- tetragonal Pb4SSe2Te [P-4m2]: PBEsol theoretical electronic band gap 0.35 eV
- 3R-copper indium oxide, [11-20] axis strained by +1.5%, remaining dimensions unchanged: HSE06 theoretical electronic band gap 1.65 eV
- rhombohedral Mg2Zn3S3Se2 [R3m]: HSE06 theoretical electronic band gap 2.92 eV
- trigonal nickel diselenide [P-3m1]: HSE12s theoretical electronic band gap 0.00 eV
- HfTaPtSe6 [P3m1]: r2SCAN+rVV10 theoretical electronic band gap 0.00 eV
- Ti2MoAl [P42/mmc]: r2SCAN theoretical electronic band gap 0.00 eV
- monoclinic AgBS2 [C2/m], same cell size and shape as AgBSe2: HISS theoretical electronic band gap 0.00 eV
- hexagonal BaAu2Cu3 [P6/mmm]: r2SCAN+SOC theoretical electronic band gap 0.00 eV